compound  symmetry  theory  remark  B/G  longitudinal wave velocity [km s⁻¹]  transverse wave speed c_T [km s⁻¹]  Debye sound velocity v_D [km s⁻¹]  Debye temperature T_D [K]  minimum phonon thermal conductivity [W/m·K]
LaAuSnTe3  P21/m  r²SCAN+rVV10  -  2.12  2.95  1.59  1.77  167  0.34
Zr3Bi  I-4  r²SCAN  metallic, and in good metals electrons carry most of the heat  2.30  4.39  2.30  2.57  265  0.60